formula & space group & functional & E$_{mix}$ (ref. Cu$_3$Al and Cu$_3$In, both Fm$\bar{3}$m) [meV/atom] \\
\hline
AlCu$_9$In$_2$ & Immm, no. 71 & PET-OMat-S (machine-learned potential) & -1.825 \\